The Zn(Ga)-As(N) associate in wurtzite GaN in P63mc (charge 0, spin 1/2, about Cs symmetry, nucleus: Ga with 4 N at 1.93 to 1.97 Å, 3.24 Å from the atom with the most spin) was studied in DFT-HSE06 (remark: the isotropic part lacks core polarization), where its ⁶⁹Ga A-tensor eigenvalue of least magnitude equals -11.3 MHz, its middle principal value of A(⁶⁹Ga) by magnitude equals -12.6 MHz and its gallium-69 hyperfine parameter along the principal axis of strongest coupling equals -13.1 MHz.